Substitutional Ca on the Ga site paired with substitutional Mg on the Ga site in wurtzite GaN (charge -1, spin 1/2, about Cs symmetry, nucleus: Ga with 4 N at 1.93 to 1.94 Å, 1.93 Å from the atom with the most spin, mean of 2 alike) was studied in HSE06 (remark: the isotropic part lacks core polarization), where its gallium-69 hyperfine parameter along the principal axis of weakest coupling equals -99.1 MHz, its ⁶⁹Ga principal hyperfine coupling constant (second largest in magnitude) equals -102 MHz and its largest-magnitude principal value of the ⁶⁹Ga hyperfine tensor equals -102 MHz. Substitutional Ca on the Ga site paired with substitutional Hf on the Ga site in β-Ga₂O₃ (No. 12) (charge +1, spin 1/2, on the Ga site with 6 O at a mean 2.00 Å and the Ga site with 6 O at a mean 2.00 Å, about C1 symmetry, nucleus: Ga with 6 O at 1.93 to 2.07 Å, 2.07 Å from the atom with the most spin) was studied in HSE06 (remark: the isotropic part lacks core polarization), where its gallium-69 hyperfine parameter along the principal axis of weakest coupling equals -42.8 MHz, its ⁶⁹Ga principal hyperfine coupling constant (second largest in magnitude) equals -43.8 MHz and its largest-magnitude principal value of the ⁶⁹Ga hyperfine tensor equals -45.1 MHz.